Simulation summary

Crystal; Symmetry; Case; Functional; Remark; ²⁷Al principal hyperfine constant A_ii (smallest in magnitude) [MHz]; Intermediate-magnitude principal component of A(²⁷Al) [MHz]; ²⁷Al principal hyperfine constant A_ii (largest in magnitude) [MHz]
wurtzite aluminium nitride; P6_3mc; Li–Sc complex (LiAl–ScAl), charge -1, spin 1/2, about Cs symmetry, nucleus: Al with 4 N at 1.88 to 1.91 Å, 2.92 Å from the atom with the most spin; hybrid DFT (HSE06); the isotropic part lacks core polarization; 7.02; 7.05; 8.08
α-aluminium oxide; -; C–C complex (CAl–CAl), charge +3, spin 1/2, about C1 symmetry, nucleus: Al with 6 O at 1.83 to 2.00 Å, 1.89 Å from the atom with the most spin; hybrid DFT (HSE06); the isotropic part lacks core polarization; -21.7; -24.5; -25.1